Computed values

amorphous SiO₂ surface with an OH density of 4.1 nm⁻², bis(ethylcyclopentadienyl)ruthenium adsorbed on a full inhibitor layer of (dimethylamino)trimethylsilane (bound by SiMe3(NMe2) + H* → SiC3H9* + C2H7N; 2.8 per nm²), 1.45 nm² supercell, gas pressure 10 Pa; transition-state theory on r2SCAN+rVV10 (remark: not checked against measurements; one patch of a glass that a learned potential made; the slab has a lower form; with estimated vibrations); common logarithm of the fraction of sites occupied by the intact molecule at equilibrium at 250 °C, disregarding reactions -8.9
Cu (111), bare, tricarbonyl(trimethylenemethane)ruthenium adsorbed on a full inhibitor layer of iodoethane (bound by EtI → C2H5* + I*; 2.7 per nm²), 1.48 nm² supercell, gas pressure 10 Pa; transition-state theory on r2SCAN+rVV10 (remark: not checked against measurements; with estimated vibrations); common logarithm of the fraction of sites occupied by the intact molecule at equilibrium at 250 °C, disregarding reactions -10.0
amorphous HfO₂ surface with an OH density of 6.7 nm⁻², tetrakis(dimethylamido)hafnium adsorbed on a full inhibitor layer of 1,2,4-triazole (bound by triazole + OH* → C2H2N3* + H2O; 4.2 per nm²), less one molecule per cell,, 1.19 nm² supercell, gas pressure 10 Pa; transition-state theory on r2SCAN+rVV10 (remark: not checked against measurements; one patch of a glass that a learned potential made; with estimated vibrations); common logarithm of the fraction of sites occupied by the intact molecule at equilibrium at 250 °C, disregarding reactions -10.7
bare W(110), MoO2Cl2 adsorbed on a full inhibitor layer of acetylacetone (enol) (bound by Hacac → C5H7O2* + ½ H2; 2.7 per nm²), 1.48 nm² cell, gas at 10 Pa; transition-state theory on r2SCAN+rVV10 (remark: not checked against measurements; it binds more strongly between the inhibitors; with estimated vibrations); common logarithm of the fraction of sites occupied by the intact molecule at equilibrium at 400 °C, disregarding reactions -8.5
Mo (110), bare, HfCl4 adsorbed on a full inhibitor layer of bis(dimethylamino)dimethylsilane (bound by SiMe2(NMe2)2 → SiC6H17N2* + ½ H2; 2.0 per nm²), 1.54 nm² supercell, gas pressure 10 Pa; transition-state theory on rev-vdW-DF2//r2SCAN+rVV10 (remark: not checked against measurements; it binds more strongly between the inhibitors; rates may be too high at low temperature; with estimated vibrations); common logarithm of the fraction of sites occupied by the intact molecule at equilibrium at 250 °C, disregarding reactions -9.2
amorphous Al₂O₃ surface with an OH density of 7.2 nm⁻², MoO2Cl2 adsorbed on a full inhibitor layer of butyl(dimethylamino)dimethylsilane (bound by SiMe2(nBu)(NMe2) + H* → SiC6H15* + C2H7N; 2.7 per nm²), 1.11 nm² supercell, gas pressure 10 Pa; transition-state theory on r2SCAN+rVV10 (remark: not checked against measurements; one patch of a glass that a learned potential made; the slab has a lower form; with estimated vibrations); common logarithm of the fraction of sites occupied by the intact molecule at equilibrium at 400 °C, disregarding reactions -9.8
bare TiN(100), bis(tert-butylimido)bis(dimethylamido)molybdenum adsorbed on a full inhibitor layer of butanethiol (bound by BuSH → C4H9S* + ½ H2; 5.6 per nm²), 1.78 nm² cell, gas at 10 Pa; transition-state theory on r2SCAN+rVV10 (remark: not checked against measurements; the reference layer relaxed to a lower form; with estimated vibrations); common logarithm of the fraction of sites occupied by the intact molecule at equilibrium at 250 °C, disregarding reactions -11.0
H-terminated Si(100)-(2×1), one H per surface dimer atom, tetrakis(dimethylamido)hafnium adsorbed on a full inhibitor layer of butylphosphonic acid (bound by BuPO3H2 + H* → PC4H10O3* + H2; 5.1 per nm²), 1.18 nm² supercell, gas pressure 10 Pa; transition-state theory on HSE06-D3(BJ)//r2SCAN+rVV10 (remark: not checked against measurements; with estimated vibrations); common logarithm of the fraction of sites occupied by the intact molecule at equilibrium at 250 °C, disregarding reactions -8.6
β-Si3N4(0001) with 6.0 OH and 6.0 NH per nm², tricarbonyl(trimethylenemethane)ruthenium adsorbed on a full inhibitor layer of (dimethylamino)trimethylsilane (bound by SiMe3(NMe2) + H* → SiC3H9* + C2H7N; 2.0 per nm²), 1.50 nm² cell, gas at 10 Pa; transition-state theory on r2SCAN+rVV10 (remark: not checked against measurements; the slab has a lower form; with estimated vibrations); common logarithm of the fraction of sites occupied by the intact molecule at equilibrium at 250 °C, disregarding reactions -10.2
Ru (0001), bare, dichlorobis(cyclopentadienyl)hafnium adsorbed on a full inhibitor layer of aniline (bound by aniline → C6H6N* + ½ H2; 1.9 per nm²), less one molecule per cell,, 1.57 nm² supercell, gas pressure 10 Pa; transition-state theory on optB88-vdW//r2SCAN+rVV10 (remark: not checked against measurements; with estimated vibrations); common logarithm of the fraction of sites occupied by the intact molecule at equilibrium at 250 °C, disregarding reactions -1.3